First-principles data

At the rev-vdW-DF2 level, the sublimation Al2(C4H11OSi)2(CH2SiMe3)4(s) → Al2(C4H11OSi)2(CH2SiMe3)4(g) (C4H11OSi has SMILES C[Si](C)(C)C[O-], CH2SiMe3 has SMILES C[Si](C)(C)[CH2-]) (molecular crystal, space group P-1, 2 formula units per primitive cell, hypothetical packing copied from the Ga analogue) (remark: this method missed its lab check on differences between like compounds; probably too high, as the crystal has no thermal expansion or disorder) shows a Δ_subS at 298 K and 1 bar of 297 J/(mol K). According to DFT-r2SCAN, a Ga atom (bonded to 4 O; 2.75 Å from the defect) at an O vacancy with one H 2.2 Å away (charge -1; as H on metal; the missing O was bonded to 1 In, 1 Ga and 2 Zn; the metals nearest to the vacant site are Ga at 1.7 Å, Zn at 1.8 Å, Zn at 2.3 Å, In at 2.4 Å and Zn at 2.9 Å) in amorphous InGaZnO4 (cooled at 3 K/ps) (remark: not checked against measurements; a learned potential made the glass; metals trap two of the electrons, and in HSE06 such forms are almost never as stable as charge +1; without the cell's charged background, about 0.2 eV higher per unit of positive charge; with the core hole its sign may differ) has an initial-state Ga 1s core-level binding energy shift relative to the Ga average in the defect-free film of -0.46 eV and a Ga 1s binding energy shift in the initial-state approximation, relative to the same atom without the defect of -0.13 eV. At the DFT-r2SCAN level, an O atom (bonded to 2 Ga and 2 Zn; 2.83 Å from the defect) at interstitial H (charge +1; as a hydroxyl; nearest metals Ga at 2.2 Å, Ga at 2.4 Å, Zn at 2.5 Å, Zn at 2.7 Å and Zn at 2.9 Å) in amorphous ternary oxide containing gallium and zinc in a mole ratio of 1 to 2 (remark: such values missed their lab check; a learned potential made the glass) shows a ¹⁷O QCC (C_Q) of 2.24 MHz and a η (EFG) of 0.63. According to DFT-PBEsol, the band of the bend of OH bonded to Hf (mixed with the bend of OH bonded to Hf and Si; Hf-O stretch of OH bonded to Hf; the lower in wavenumber of 2 such; one mode per cell) at the reacting site after the step Hf-O-H* + SiMe3(NMe2) → Hf-O-SiMe3* + HNMe2 (earlier: HfCl4 binds at O-H and loses Cl as HCl, then H2O replaces the grafted group's Cl with OH, releasing HCl (three times)) on α-cristobalite SiO2(101) with 4.9 single silanols per nm² (1.6 nm² cell) (remark: such values missed their lab check in r2SCAN+rVV10; another conformer than in r2SCAN+rVV10; the product may have lower forms; less sure, as it couples to atoms that were held) has a vibrational frequency in the harmonic approximation of 546 cm^-1. At the r²SCAN + T-matrix and Boltzmann transport level, W at a substitutional site in C (No. 227) (q = -1, S = 1/2, n_def = 1 × 10²⁰ cm⁻³, T = 300 K, RTA solution, no scattering by free electrons or holes) (remark: this method missed its lab check on dopants that give free carriers; leaves out scattering by the defect's spin or reorientation; rough, as its electronic state depends on the k-points; the force constants are rough) shows a vibrational frequency below which modes carry 50% of the phonon heat flux of 13 THz and a phonon mean free path ℓ at which the normalised accumulated κ is 50% of 100 nm. At the r²SCAN molecular dynamics level, the recoil ejection of AlF from the surface of α-Al₂O₃(0001), clean to start with, with oxygen replaced by 2 fluorine atoms at 10.2 per nm² (AlF (bridging ligands included) given a 19.17 eV kick normal to and out of the surface, 1 Al-O, 3 Al-F and 1 F-Al bonds to the surface, Al lying 2.74 Å below the top atom, 1.37 nm² lateral cell, 0 K, one MD run, desorbing fragment = kicked atoms with retained ligands, minus any that broke loose) shows a m_sph of the departing fragment at t = 6.04 fs of 0.00 μB, a m_sph of the departing fragment at t = 12.22 fs of 0.00 μB, a m_sph of the departing fragment at t = 18.79 fs of 0.00 μB, a m_sph of the departing fragment at t = 26.94 fs of 0.00 μB, a m_sph of the departing fragment at t = 37.43 fs of 0.00 μB and a m_sph of the departing fragment at t = 51.76 fs of 0.00 μB. According to optB86b-vdW, ZrSSe on PtSe₂ with the Se plane at the interface (Se-Zr-S upward), AbC AbC stacking (stacking written from the bottom layer up, anion sites capitalized, lattice mismatch fully accommodated by strain) (remark: not checked against measurements) has a valence band edge referenced to the upper vacuum level of -5.644 eV and an E_CBM w.r.t. the vacuum above the top surface of -5.335 eV. According to r²SCAN on r²SCAN+rVV10 geometries, an F atom (bonded to 2 Zr of the surface) of the adsorbed product of the step WF5* → WF4* + F* (earlier: WF6 dissociates at its bond to F) on bare monoclinic ZrO2(-111) (coverage 0.75 per nm²) (remark: the product may have lower forms) has a F Bader charge (ground state) of -0.76 e, a Bader charge on F in the core-hole state, including the charge of the hole of -0.02 e and a gain in QTAIM electron population of the adsorbate due to the core hole (exaggerates the charge transfer) of 0.19. According to PBEsol on r²SCAN geometries, Cd migration by the vacancy mechanism in ZrSi2 (Cmcm) (on Si's site, paired with a vacancy of Si, axes c < a < b) (remark: not checked against measurements) has an E_b(solute–vacancy), with E_b > 0 for attraction of -0.15 eV. According to r²SCAN ΔSCF on r²SCAN+rVV10 geometries, a C atom (in C13H17HfO; bonded to H, 2 C and Hf; one of 8 alike) of reacted Hf(MeCp)2Me(OMe) (split into C13H17ClHfO (with Cl from the slab, with no bond to the surface) and CH3 (on Si)) on Si(100)-(2×1), with one Cl on each dimer atom (coverage 0.42 per nm²) (remark: not checked against measurements; other products may be lower) has a core-level C 1s binding-energy shift (relative to C bonded to H, 2 C and Hf in gaseous Hf(MeCp)2Me(OMe), a mean over 8 such atoms) of -0.45 eV, an initial-state part of the C 1s shift (relative to C bonded to H, 2 C and Hf in gaseous Hf(MeCp)2Me(OMe), a mean over 8 such atoms) of 0.51 eV and a final-state (screening) part of the C 1s shift (relative to C bonded to H, 2 C and Hf in gaseous Hf(MeCp)2Me(OMe), a mean over 8 such atoms) of -0.96 eV. According to r²SCAN molecular dynamics, one impact of a neutral 25 eV O atom on bare TiN(100) (incident along the normal, aimed at a point 0.1 Å from the highest Ti atom, on a line that passes 0.10 Å from Ti 0.2 Å below the top and 0.10 Å from N 2.2 Å below the top, slab at 0 K, depths below the host's highest atom, negative above it) (remark: the pseudopotentials make the closest collision's repulsion too high; one trajectory, not a mean) has a projectile depth in the 0.5 fs snapshot of -3.01 Å, a projectile depth in the 4.1 fs snapshot of -2.38 Å, a projectile depth in the 7.6 fs snapshot of -1.75 Å, a projectile depth in the 11 fs snapshot of -1.13 Å, a projectile depth in the 13 fs snapshot of -0.88 Å and a projectile depth in the 18.4 fs snapshot of -1.27 Å. According to PBEsol on r²SCAN geometries, Ni on Ti's site at the top of the slip by 1/3[-12-10] on (10-10) in Ti (P63/mmc) (remark: not checked against measurements) has a segregation energy at the site closest to the fault plane (negative = bound) of 0.081 eV and a segregation energy at the lowest-energy site near the fault (negative = bound) of -0.401 eV. According to PBEsol with a finer k-mesh on r²SCAN+rVV10 geometries, a zero-bias junction of FE Hf₀.₅Zr₀.₅O₂(001) (Pca2_1) with Ta-terminated TaN(111) on both sides (8 cation layers thick, ordered alloy, rock-salt TaN strained to match the film, abrupt interfaces, single domain, polarization referenced to cubic fluorite, 1/2 extra H per outermost cation at the top interface, polarization pointing away from that interface) (remark: the same calculation in HSE06 missed its lab check) has a Φ_n (P pointing away from the interface) of 0.75 eV, an electron SBH at the interface on the head side of the polarization vector of 1.60 eV, a p-type SBH (polarization away from the interface) of 3.31 eV and a hole barrier Φ_h at the interface with positive bound polarization charge of 2.47 eV. According to LAK on r²SCAN geometries, an In atom (bonded to 6 O; 3.45 Å from the defect) at interstitial H (charge +1; as a hydroxyl; nearest metals In at 2.6 Å, In at 2.6 Å, In at 2.6 Å, In at 2.8 Å and In at 3.4 Å) in amorphous ternary oxide containing indium and zinc in a mole ratio of 5 to 1 (remark: such values missed their lab check, which had only other elements; a learned potential made the glass) has a ¹¹⁵In C_Q of 162 MHz. At the DFT-r2SCAN level, an O atom (bonded to 2 In, 1 Ga and 1 Zn; 2.69 Å from the defect) at an O vacancy holding one H (charge +1; as H on metal; the missing O was bonded to 3 In and 1 Ga; nearest metals In at 2.3 Å, In at 2.4 Å, Ga at 2.4 Å, In at 2.5 Å and Ga at 2.8 Å) in amorphous indium gallium zinc oxide with an atomic ratio of In:Ga:Zn = 2:3:1 (remark: such values missed their lab check; a learned potential made the glass) shows a ¹⁷O QCC (C_Q) of 3.55 MHz and a η (EFG) of 0.72. According to PBEsol on rescaled r²SCAN geometries, a freestanding 1.12-nm-thick (101)-oriented thin film of Cu-Al compound CuAl₂ (No. 140) (18-atomic-layer slab, both surfaces Al-terminated, unrelaxed spacing of 0.34 Å to the subsurface Cu layer, ordered H adlayer (4.3 atoms/nm²) on the top surface, T = 300 K, transport along [11̄1̄]) (remark: not checked against measurements) has a conductance per unit width in the ballistic limit of 7.28 G₀/nm, a ballistic conductance per unit cross-sectional area of 0.501 ×10¹⁵ S/m², a ballistic G/A as a fraction of the bulk value of 0.510 and a CRTA conductivity divided by the bulk value at identical τ of 0.309. At the DFT-r2SCAN level, a Zn atom (bonded to 4 O; 2.82 Å from the defect) at interstitial H (charge -1; as H on metal; nearest metals Zn at 1.7 Å, Zn at 1.7 Å, Zn at 2.8 Å, Zn at 3.1 Å and Ga at 3.2 Å) in amorphous ternary oxide containing gallium and zinc in a mole ratio of 1 to 1 (remark: not checked against measurements; a learned potential made the glass; usually not the lowest form at this charge; without the cell's charged background, about 0.2 eV higher per unit of positive charge; with the core hole its sign may differ) shows an initial-state Zn 1s core-level binding energy shift relative to the Zn average in the defect-free film of -0.07 eV and a Zn 1s binding energy shift in the initial-state approximation, relative to the same atom without the defect of -0.10 eV. At the RPBE level, grain-boundary diffusion of Cu along the Σ11 (332)[11̄0] symmetric tilt boundary of fcc Al (remark: the same calculation in r2SCAN missed its lab check) shows a Q along [11̄0] (formation + migration) of 0.52 eV and a Q along [113̄] (formation + migration) of 1.21 eV. According to optB88-vdW//rev-vdW-DF2, splitting of SiH₃SiHSiH₂* into SiH₂SiH* + SiH₃* on the mixed cobalt/silicon-terminated CoSi₂(110) surface (remark: the same calculation in rev-vdW-DF2 missed its lab check; the saddle is mainly another motion than the bond's breaking) has an activation energy (E_a) relative to the adsorbed reactant state of 0.07 eV. At the RPBE on r²SCAN+rVV10 geometries level, one Sc atom on a free-standing octahedral (1T) TiS₂ monolayer missing one S atom from its upper face (remark: not checked against measurements; a trap on the path costs more to leave) shows a top-to-bottom penetration barrier (E_b) from the as-landed adsorbed state of 1.17 eV and a through-sheet diffusion barrier from below, starting at the landing site of 1.44 eV. At the DD-PBE0 on HSE06 geometries level, an Ag dopant on a Hf site in ordered Hf₀.₅Zr₀.₅O₂ (No. 7) (polar orthorhombic phase, Hf and Zr in alternate (001) planes, charge -2, spin 1/2, about C1 symmetry, nucleus: Hf with 7 O at 2.05 to 2.26 Å, 3.7 Å from the atom with the most spin) (remark: hardly checked against measurements for such a metal; the isotropic part lacks core polarization) shows an isotropic hyperfine coupling constant of ¹⁷⁷Hf of 2.47 MHz and an axial part (A∥ − A_iso)/2 of the ¹⁷⁷Hf hyperfine tensor of 0.82 MHz. According to DFT-r2SCAN, a Br dopant on a N site in ordered Ga₀.₁₂₅Al₀.₈₇₅N (No. 8) (ordered alloy, Wyckoff position 4b coordinated by 3 Al and 1 Ga atoms at 1.90 Å on average) has a Bader charge of the Br atom in charge state +2 of -0.85 e, a Bader charge of the Br atom in charge state +1 of -0.90 e and a Bader charge of the Br atom in charge state 0 of -0.88 e. According to DFT-r2SCAN, a vacant Te site next to H at an interstitial site in cubic CdTe (in the q = -1 charge state) (remark: such values missed their lab check, which had only other elements) has an average change in cadmium 3d binding energy from its perfect-crystal value for 2 atoms 4.9 Å from the defect center (initial-state approximation) of -0.21 eV, an average change in tellurium 3d binding energy from its perfect-crystal value for 4 atoms 5.2 Å from the defect center (initial-state approximation) of -0.42 eV and an average change in cadmium 3d binding energy from its perfect-crystal value for 2 atoms 6.2 Å from the defect center (initial-state approximation) of -0.33 eV. At the RPBE//r²SCAN+rVV10 level, the reaction Sn(tfac)2* + F* + Htfac(g) → Sn(tfac)3* + HF(g) (tfac = trifluoroacetylacetonate) at a top Sn atom (originally bonded to 5 O and 1 F) on surface-fluorinated rutile-type SnO₂(110) with an areal F density of 9.3 nm⁻² (surface area of 1.29 nm² per cell) (remark: not checked against measurements; a state may be metastable; crowded by its periodic images; sensitive to the slab's thickness) shows a reaction energy of ligand uptake of 0.76 eV. At the harmonic transition-state theory on RPBE//rev-vdW-DF2 level, the reaction HfCp2(NH)Cl2* → Hf(HCl)Cp2NCl* on Hf/N-terminated HfN(100) (remark: the path's real top is probably higher; probably too high; only an estimate, as no saddle converged) shows a log10 of the forward rate constant in s⁻¹ at 200 °C of -19.3, a log10 of the forward rate constant in s⁻¹ at 300 °C of -13.4, a log10 of the forward rate constant in s⁻¹ at 400 °C of -9.2 and a 300 °C reverse rate constant, log10(k/s⁻¹) of 3.1. At the rev-vdW-DF2 level, gaseous Ti(C13H21)(C7H7) (C13H21 has SMILES CC(C)(C)c1cc[c-](C(C)(C)C)c1, C7H7 has SMILES C1=CC=C[CH-]C=C1) (from a hypothetical P21/c polymorph, 4 formula units per primitive cell, isotypic with the Zr analogue) shows a magnitude of the molecular dipole of 2.15 D and a d_avg(Ti–C) of 2.267 Å. At the DFT-r2SCAN level, a B dopant on a Si site next to a P dopant on a Si site in sinoite (Si₂N₂O) (most stable configuration of each charge state) (remark: the pair may not be bound; not checked against measurements) shows a (-2/0) level relative to the valence band maximum of 4.55 eV, a shift per unit pressure of the (0/-2) defect level measured from the valence band edge, E_T − E_V of 30 meV/GPa and a d[E_C − ε(0/-2)]/dP of 36 meV/GPa. According to rev-vdW-DF2, AlI adsorbed on Al/Cu-terminated η2-CuAl(001) (axes b < c < a) has a vibrational zero-point energy change accompanying adsorption of 0.03 eV, a ΔΦ_ads at an area of 1.23 nm² per adsorbate of 0.24 eV and an upper end of the adsorbate's harmonic vibrational spectrum of 272 cm^-1. At the optB88-vdW//rev-vdW-DF2 level, the reaction H2O* → OH* + H* on Ir(111) precovered with 3.1 acac per nm² (1.61 nm² cell, acac: acetylacetonate) (remark: the same calculation in rev-vdW-DF2 missed its lab check on clean surfaces' barriers; the layer has a lower arrangement that the search missed; the barrier may be too high, as the path starts above the reactants' lowest state; counts from the reactant's rearranged layer; the top may be too high, as its layer is in a higher form than the reactant's; the search may have missed a lower arrangement of the layer; any barrier to entering the layer is left out) shows a transition-state energy relative to the gas-phase reactant of -0.04 eV. According to LC-ωPBE-D3(BJ)/SMD//B3LYP-D4, the OH⁻/N(CH₃)₄⁺ etching of the Ge-H bond of the GeH₂(GeH₃)-H cluster (model for Ge) in water (3 additional explicit water molecules, 1 M preassociated etchant, direct pathway without adduct formation) (remark: this method missed its lab check; no saddle was found, so a constrained structure stands in for it) has a TS1 Gibbs energy minus the sum of the isolated reactant Gibbs energies (Ge-O formation, Ge-H scission, T = 25 °C) of 114.3 kJ mol⁻¹. According to HISS, a Zr dopant on a Ga site next to a vacant Ga site in β-Ga₂O₃ (No. 12) (4-fold O-coordinated Ga site (mean distance 1.84 Å) and 4-fold O-coordinated Ga site (mean distance 1.84 Å), total magnetic moment 1 μB for q = +1 and 2 μB for q = 0, metastable configuration for q = +1) (remark: it has rearranged away from the named sites; one charge is never the lowest (negative U); may be a broken-symmetry spin state; its two charges lie on unlike sites; from an extrapolated curve; such barriers missed their lab check, and real ones can be far lower) has a classical electron trapping barrier from configuration-coordinate potential energy curves, defect charge +1 before capture of 1.19 eV and a Marcus barrier for conduction-band electron capture by the +1 charge state of 1.58 eV. At the HSE06-D3(BJ)//r²SCAN+rVV10 level, the reaction In(NMe3)* + 3 F* → In vacancy + InF3(NMe3)(g) at a top In atom (originally bonded to 3 O and 3 F) on In₂O₃(111) (bixbyite, Ia-3, fluorinated surface, 3.4 F/nm²) (surface area of 1.78 nm² per cell) (remark: not checked against measurements; a state may be metastable) shows an energy required for desorption of the etch product of 5.21 eV.